aqueous conversion of [Ni(NO3)(OH)(H2O)4] (octahedral, triplet, ligand bound by 1 O) to [Ni(NO3)(OH)(H2O)3] (octahedral, triplet, ligand bound by 2 O), balanced by liquid water; ligand, in any protonation state: nitrate by r²SCAN-D4/SMD//B3LYP-D4 with no outer waters (remark: not checked against measurements) => standard Gibbs energy change at 25 °C -3.7 kJ/mol